DFT results

Q: What does TM give for Ta5Nb3N6 [C2/m] (remark: doubtful: it includes the strain energy of another functional's geometry)?
A: The energy relative to the composition-weighted average of Nb4N3 and Ta4N3 in their I4/mmm forms is 4.421 meV per atom.

Task: estimate the HISS result for a (11-20)-cut slab of Al1 H1 Si1 Sr1 (~8 Å thick, outermost H replaced by Br).
Answer: conduction band minimum below the vacuum level 3.55 eV

Task: estimate the HSE06 result for neutral antisite Al on the Pd sublattice (12-fold site) in Al1 Pd3 [No. 127] (palladium-rich, 32 atoms/cell) (remark: doubtful: it includes the strain energy of another functional's geometry).
Answer: energy of formation 2.05 eV

Task: estimate the BEEF-vdW result for a neutral Cu vacancy (site 1 of 3) in Ba2Cu4SnSb3 [P-4m2] (30-atom cell).
Answer: density of states within about 0.4 eV of the Fermi energy 0.385 states/eV per atom

Task: estimate the HSE06 result for Ti2Ni2GeSi [Pmc21].
Answer: theoretical VBM–CBM gap 0.00 eV

Task: estimate the PBEsol result for an Ag atom occupying a Rh lattice site in Ir5 Rh1 [No. 38] (1 in every 6 substituted).
Answer: density of states within about 0.4 eV of the Fermi energy 1.223 states/eV per atom

Task: estimate the r2SCAN+SOC result for a neutral vacant Si site (site 3 of 4) in ordered Sn0.4Ge0.2Si0.4 [No. 1] (pure-element reservoirs, 30-atom supercell) (remark: doubtful: it includes the strain energy of another functional's geometry).
Answer: energy of formation 2.60 eV

Task: estimate the r2SCAN result for As2 Co2 Fe1 Mn1 [No. 26].
Answer: cell length a 3.669 Å, b-axis length 6.826 Å, unit-cell parameter c 6.176 Å, theoretical density 8.128 g/cm3, avg. NN distance r_NN 2.372 Å and Mn–neighbour distance averaged over the 15 closest atoms 2.831 Å

Q: What does r2SCAN+D3(BJ) give for the Fr2 Se3(110) surface [No. 36] (d_slab = 13.0 Å)?
A: The surface energy per unit area is 0.22 J m⁻².

Task: estimate the HSE06 result for a neutral vacant In site (site 2 of 3) in In3 S6 Sc1 [No. 11] (pure-element reservoirs, 40-atom supercell) (remark: doubtful: it includes the strain energy of another functional's geometry).
Answer: energy of formation 3.35 eV

Task: estimate the r2SCAN result for Ba4 Mo2 O3 S5 [No. 12].
Answer: theoretical density 5.336 g/cm3, avg. NN distance r_NN 2.494 Å, cell length a 6.105 Å, b-axis length 15.96 Å, unit-cell parameter c 6.106 Å and β angle of the conventional unit cell 96.46 deg

Task: estimate the r2SCAN result for Sr2Pd3P3 [Immm].
Answer: formation energy -1.01 eV/atom